First-principles data

Formula  Space group  Functional  Result
ZrRh  Cmcm  r2SCAN  unscreened intraband plasma energy 4.50 eV; minimum unscreened plasma energy over polarizations 3.44 eV; lowest volume plasmon energy Ep 10.26 eV; absorptance averaged over the solar spectrum in the opaque limit 43 %; visible light transmission (VLT) through a 10 nm film 21 %; width of the energy range where the principal components of Re ε differ in sign 0.00 eV
Zr5BSb3  P6_3/mcm  r2SCAN  unscreened intraband plasma energy 2.43 eV; minimum unscreened plasma energy over polarizations 2.24 eV; lowest volume plasmon energy Ep 17.53 eV; absorptance averaged over the solar spectrum in the opaque limit 45 %; visible light transmission (VLT) through a 10 nm film 24 %; width of the energy range where the principal components of Re ε differ in sign 0.00 eV
YZn9In2  R-3m  r2SCAN  unscreened intraband plasma energy 5.29 eV; minimum unscreened plasma energy over polarizations 4.45 eV; lowest volume plasmon energy Ep 12.24 eV; Q_LSP (−ε′/ε″) at 633 nm 0.58; absorptance averaged over the solar spectrum in the opaque limit 23 %; visible light transmission (VLT) through a 10 nm film 10 %
IrAuSn2  P-3m1  r2SCAN  unscreened intraband plasma energy 6.53 eV; minimum unscreened plasma energy over polarizations 4.43 eV; lowest volume plasmon energy Ep 14.54 eV; Q_LSP (−ε′/ε″) at 633 nm 0.25; absorptance averaged over the solar spectrum in the opaque limit 38 %; visible light transmission (VLT) through a 10 nm film 27 %
Ba2PtInO6  Fm-3m  r2SCAN  unscreened intraband plasma energy 1.51 eV; lowest volume plasmon energy Ep 0.77 eV; spectral width of the transmission window above the plasmon 0.71 eV; absorptance averaged over the solar spectrum in the opaque limit 81 %; visible light transmission (VLT) through a 10 nm film 84 %; avg. Im ε_inter for λ from 800 to 2500 nm 0.68
Y2Ni2Pd  Immm  r2SCAN  unscreened intraband plasma energy 3.92 eV; minimum unscreened plasma energy over polarizations 3.40 eV; lowest volume plasmon energy Ep 7.00 eV; absorptance averaged over the solar spectrum in the opaque limit 42 %; visible light transmission (VLT) through a 10 nm film 23 %; width of the energy range where the principal components of Re ε differ in sign 0.00 eV
Ti6P2O  C2/m  r2SCAN  unscreened intraband plasma energy 2.77 eV; minimum unscreened plasma energy over polarizations 1.98 eV; lowest volume plasmon energy Ep 19.51 eV; absorptance averaged over the solar spectrum in the opaque limit 43 %; visible light transmission (VLT) through a 10 nm film 20 %; width of the energy range where the principal components of Re ε differ in sign 0.00 eV
Sr5Al5Sn  P-6m2  r2SCAN  unscreened intraband plasma energy 2.49 eV; minimum unscreened plasma energy over polarizations 2.41 eV; lowest volume plasmon energy Ep 11.37 eV; absorptance averaged over the solar spectrum in the opaque limit 47 %; visible light transmission (VLT) through a 10 nm film 24 %; width of the energy range where the principal components of Re ε differ in sign 0.00 eV
In5Ga6  C2/m  r2SCAN  unscreened intraband plasma energy 6.61 eV; minimum unscreened plasma energy over polarizations 6.06 eV; lowest volume plasmon energy Ep 12.24 eV; Q_LSP (−ε′/ε″) at 633 nm 1.6; absorptance averaged over the solar spectrum in the opaque limit 13 %; visible light transmission (VLT) through a 10 nm film 11 %
AgMgIn4Se8  R3m  r²SCAN+rVV10  unscreened intraband plasma energy 1.51 eV; minimum unscreened plasma energy over polarizations 1.45 eV; lowest volume plasmon energy Ep 15.79 eV; absorptance averaged over the solar spectrum in the opaque limit 76 %; visible light transmission (VLT) through a 10 nm film 70 %; width of the energy range where the principal components of Re ε differ in sign 0.00 eV
Sc2Sb  I4/mmm  r2SCAN  unscreened intraband plasma energy 2.89 eV; minimum unscreened plasma energy over polarizations 2.41 eV; lowest volume plasmon energy Ep 15.20 eV; absorptance averaged over the solar spectrum in the opaque limit 57 %; visible light transmission (VLT) through a 10 nm film 43 %; width of the energy range where the principal components of Re ε differ in sign 0.00 eV
LaY2Si6  P6/mmm  r2SCAN  unscreened intraband plasma energy 5.97 eV; minimum unscreened plasma energy over polarizations 4.67 eV; lowest volume plasmon energy Ep 15.17 eV; Q_LSP (−ε′/ε″) at 633 nm 0.86; absorptance averaged over the solar spectrum in the opaque limit 31 %; visible light transmission (VLT) through a 10 nm film 24 %